DFT results

crystal & symmetry & case & functional & remark & result \\
\hline
Ca2Bi2O5 & P-1 & holes & HSE06 & - & thermopower at 600 K for a doping level of 1e+18 cm⁻³ 735 μV K⁻¹; thermopower at 600 K for a doping level of 1e+19 cm⁻³ 537 μV K⁻¹; thermopower at 600 K for a doping level of 1e+20 cm⁻³ 338 μV K⁻¹; thermopower at 600 K for a doping level of 1e+21 cm⁻³ 139 μV K⁻¹ \\
Cs2LiCuH4 & Fddd & - & r2SCAN & has imaginary modes; without LO-TO splitting & highest phonon wavenumber at q = 0 (without LO–TO splitting) 1352 cm^-1 \\
ScNiSn & Pnma & - & r2SCAN & - & highest phonon frequency ω_max 257 cm^-1; phonon band centre 160 cm^-1; Debye characteristic temperature from the first moment of the phonon spectrum 307 K; widest gap in the phonon density of states 0 cm^-1; zero-point energy correction 29.8 meV atom⁻¹; gravimetric heat capacity at constant volume (298 K) 0.318 J g⁻¹ K⁻¹ \\
CrF2 & P21/c & temp. 300 K & r²SCAN+U & - & κ_L along a in a single 100 nm grain 3.5 W/mK; κ_L along b in a single 100 nm grain 4.0 W/mK; intragranular κ_lat along the c axis (grain size 100 nm) 7.8 W/mK \\